Simulation summary

Experimentally, O2Ti (anatase, I41/amd) has an electron mass of 1 m_e (approximate). According to r2SCAN meta-GGA, O2Ti [Pnma] has a me* of 4.20 mₑ.